At the rVV10 level, a substitutional Ag impurity at the Pd site (12-fold site) in La3 Pd5 Si1 (C2/m, no. 12) (1 of 20 replaced) shows a DOS near E_F (about ±0.4 eV) of 0.528 states/eV per atom.